interstitial N at the (211) twin boundary in θ-CuAl2, 1.36 solute atoms per nm²
functional: r²SCAN
remark: not checked against measurements; may include another fault beside the boundary
lowest segregation energy relative to the same kind of site in bulk CuAl$_{2}$ (negative if bound): -0.22 eV